DFT results

Al11O15N in P1, Mg on Al's site, site 1a at 0.53 0.0 0.48, in the growth that favours it most by r²SCAN with HSE06 band edges -> ΔE_f(q = 0) with the Fermi energy at the VBM 2.48 eV, ΔE_f(q = -1) with the Fermi energy at the VBM 4.30 eV
TiVInC in P-3m1, (0001) surface, ending in In over V by r²SCAN -> electron work function 4.24 eV
orthorhombic LaTaO4, H at an interstitial site (H_i), growth conditions giving the lowest defect formation energy by r²SCAN with HSE06 band edges (remark: The perfect crystal gains by a distortion that a defect or a carrier set off in another calculation, so it is probably unstable at 0 K, and these numbers are for the undistorted form) -> ΔE_f(q = +1) with the Fermi energy at the VBM -2.08 eV, ΔE_f(q = -1) with the Fermi energy at the VBM 5.50 eV
K2MoOCl5 in Pnma by r²SCAN+rVV10 -> Mo–O nearest-neighbor distance 1.66 Å, Mo–Cl nearest-neighbor distance 2.40 Å, K–Cl nearest-neighbor distance 3.17 Å
AgBiF4(112) surface in I4_1/amd, F termination above F and AgBi, from the bulk band edges by r²SCAN -> E_vac − E_VBM 6.52 eV
In0.25Ga0.75Se in P63/mmc, random alloy by r²SCAN+rVV10 -> average volume per atom 25.8 Å³ per atom
RuAsP in Pmn2_1, Ge replacing P (GeP), growth conditions giving the lowest defect formation energy by r²SCAN with HSE06 band edges -> ΔE_f(q = 0) with the Fermi energy at the VBM 1.18 eV, ΔE_f(q = -1) with the Fermi energy at the VBM 1.19 eV
In2AlP3(116) surface in I-4m2, In2AlP3 termination above In2AlP3, from the bulk band edges by HSE06 -> electron affinity χ 3.61 eV